Task: estimate the PBEsol result for a 5-atom Ag cluster on the bare RuAl(110) surface (unreacted with the surface) (remark: the same calculation in r2SCAN+rVV10 missed its lab check).
Answer: relative energy of the upright or heaped isomer with respect to the flat-lying isomer 0.53 eV